According to DFT-PBEsol, the band of the bend of SiH bonded to three Si (4 modes per cell) at the reacting site after the step Cl* + H* → HCl(g) (at two bonded surface atoms (Si-Cl and Si-H)) on otherwise H-terminated Si(110) (1.3 nm² cell) (remark: not checked against measurements; the product may have lower forms) has an out-of-plane IR intensity per cell of 1.4 km/mol.
At the DFT-PBEsol level, the band of the O-H stretch of OH bonded to Si (2 modes per cell) at the reacting site before the step O-H* + Hf(NEtMe)4 → O-Hf(NEtMe)3* + HNEtMe on α-cristobalite SiO2(101) with 4.9 single silanols per nm² (1.6 nm² cell) (remark: not checked against measurements; rough, from few k-points) shows a per-cell infrared absorption intensity summed over x and y in the surface plane of 790 km/mol.